Calculated properties

AlInPt$_{2}$Mg$_{4}$ [P$\bar{6}$m2, #187] / SG4 / energy of formation: -0.57 eV per atom
TlBi$_{2}$O$_{4}$F [C2/m, #12] / RPA@r²SCAN / energy of formation: -1.34 eV per atom